* LiNbO3-type nickel titanium oxide, Cu dopant on a Ni site, 1 in 8: r2SCAN+rVV10 (remark: not the ground state; doubtful: the cell isn't fully relaxed) net spin moment of the cell 15 μB, largest spin moment on one atom 1.654 μB
* CaMgPO4F (C2/c), neutral Ca vacancy, 32-atom cell: DFT (PBEsol) net spin moment of the cell 2 μB, largest spin moment on one atom 0.196 μB
* orthorhombic lithium permanganate (Cmcm, #63), Cr dopant on a Mn site, 25% Cr: DFT (r2SCAN) net spin moment of the cell 1 μB, largest spin moment on one atom 0.479 μB
* VSe5, Mo dopant on a vanadium site in a sheet, 1 in 6: hybrid DFT (HSE06) net spin moment of the cell 5.517 μB, largest spin moment on one atom 1.409 μB
* CaCu2O4 (Pmna), Hg substituting for Cu, 1 in 8: WC net spin moment of the cell 1 μB, largest spin moment on one atom 0.170 μB
* rhombohedral InAlAsSb (R3m, #160), Sn dopant on a Sb site (next to 1 Al and 3 In), 1 in 8: DFT (r2SCAN) (remark: doubtful: the moment doesn't fit the electron count, so bands are partly filled on this k-mesh) net spin moment of the cell 0.556 μB, largest spin moment on one atom 0.089 μB
* Sn3S5Se, P dopant on a S site (site 2 of 2) in a sheet, 1 in 20: DFT (PBEsol) net spin moment of the cell 1 μB, largest spin moment on one atom 0.247 μB
* Ga2SeS, Sb dopant on a Se site in a sheet, 1 in 8: DFT-LDA net spin moment of the cell 0.997 μB, largest spin moment on one atom 0.171 μB
* rhombohedral Sn3Ge2SiN8 (R3m, #160), neutral missing Ge atom (6-fold site), 56-atom cell: DFT-LDA (remark: doubtful: the moment doesn't fit the electron count, so bands are partly filled on this k-mesh) net spin moment of the cell 2.307 μB, largest spin moment on one atom 0.281 μB
* trigonal Hf3SnSSe7 (P3m1, #156), neutral missing Se atom (site 5 of 7), 36-atom cell: rVV10 (remark: doubtful) net spin moment of the cell 0.140 μB, largest spin moment on one atom 0.020 μB
* Y3VO6 (R-3), Cl substituting for O (site 2 of 2), 1 in 24: DFT (r2SCAN) net spin moment of the cell 9 μB, largest spin moment on one atom 2.175 μB
* trigonal InSiTe3 (P-31m, #162), Er dopant on an In site, 1 in 6: rVV10 (remark: doubtful: the run may have ended in a false, metastable or unconverged electronic or spin state) net spin moment of the cell 2.927 μB, largest spin moment on one atom 2.676 μB
* rock-salt NaCl (Fm-3m), neutral Cl interstitial, 32-atom cell: DFT (r2SCAN) net spin moment of the cell 1 μB, largest spin moment on one atom 0.375 μB
* SrCu2O4 (I41/a), Pt substituting for Cu, 1 in 8: DFT (r2SCAN) net spin moment of the cell 1 μB, largest spin moment on one atom 0.419 μB
* monoclinic Cd2InAl3O8 (Cm, #8), Au dopant on a Cd site (site 2 of 2), 1 in 4: r2SCAN+D3(BJ) net spin moment of the cell 1 μB, largest spin moment on one atom 0.315 μB
* rhombohedral BaNi2As2O8 (R-3, #148), P dopant on an As site, 1 in 8: DFT (PBEsol) net spin moment of the cell 16 μB, largest spin moment on one atom 1.569 μB
* monoclinic MgZn3O4 (Cc, #9), Cu dopant on a Zn site (site 3 of 3), 1 in 12: DFT (r2SCAN) net spin moment of the cell 1 μB, largest spin moment on one atom 0.671 μB
* trigonal MgPb3Sn2Se6 (P3m1, #156), neutral antisite Pb on the Se sublattice (site 6 of 6), 36-atom cell: MS1 (remark: doubtful) net spin moment of the cell 0.390 μB, largest spin moment on one atom 0.058 μB
* skippenite (Bi2Se2Te) (R-3m), Re substituting for Bi, 1 in 14: OFR2 net spin moment of the cell 2.002 μB, largest spin moment on one atom 1.430 μB
* cinnabar cadmium(II) telluride, Ni dopant on a Cd site, 8.33% Ni: hybrid DFT (HSE06) (remark: doubtful) net spin moment of the cell 2 μB, largest spin moment on one atom 1.545 μB
* wurtzite beryllia (P63mc, #186), Sb dopant on a Be site, 1 in 24: LAK net spin moment of the cell 1 μB, largest spin moment on one atom 0.302 μB
* ZnGa2Se4 (P-42m), Ge substituting for Ga, 1 in 8: PBEsol+D3 (remark: doubtful) net spin moment of the cell 0.009 μB, largest spin moment on one atom 0.001 μB
* zinc blende indium(III) antimonide, Gd dopant on an In site, 6.25% Gd: DFT (r2SCAN) net spin moment of the cell 7 μB, largest spin moment on one atom 7.127 μB
* Ag2CrGaF8 (Cmmm), neutral F vacancy (next to 1 Ga), 24-atom cell: DFT (PBEsol) (remark: doubtful: the moment doesn't fit the electron count, so bands are partly filled on this k-mesh) net spin moment of the cell 6.258 μB, largest spin moment on one atom 2.479 μB
* alpha-SrSiO3 (C2/c), K substituting for Sr (site 2 of 2), 1 in 6: r2SCAN+rVV10 net spin moment of the cell 1 μB, largest spin moment on one atom 0.101 μB
* tetragonal Sn6SiO8 (I-4m2, #119), Bi dopant on a Sn site, 1 in 12: AM05 (remark: doubtful) net spin moment of the cell 0.333 μB, largest spin moment on one atom 0.128 μB
* rhombohedral Sr3Lu4O9 (R3, #146), Zr dopant on a Lu site (site 3 of 4), 1 in 8: DFT (r2SCAN) net spin moment of the cell 1 μB, largest spin moment on one atom 0.063 μB
* Rb2AgFeF6 (Fm-3m), Hg substituting for Ag, 1 in 4: DFT (r2SCAN) (remark: not the ground state; doubtful) net spin moment of the cell 19 μB
* rhombohedral MgV2ZrO6 (R3, #146), neutral interstitial F atom, 40-atom cell: hybrid DFT (HSE06) net spin moment of the cell 15 μB, largest spin moment on one atom 1.645 μB
* hexagonal InGaSTe (P-6m2, #187), Sb dopant on a Te site, 1 in 8: vdW-DF2 (remark: doubtful: the moment doesn't fit the electron count, so bands are partly filled on this k-mesh) net spin moment of the cell 0.724 μB, largest spin moment on one atom 0.129 μB
* monoclinic In2Al5As5Sb2 (Cm, #8), Pb dopant on an In site (site 2 of 2), 1 in 6: DFT (r2SCAN) (remark: doubtful) net spin moment of the cell 0.333 μB, largest spin moment on one atom 0.050 μB
* wolframite-type InVO4 (P2/c), Ni substituting for In, 1 in 4: DFT (r2SCAN) net spin moment of the cell 3 μB, largest spin moment on one atom 1.903 μB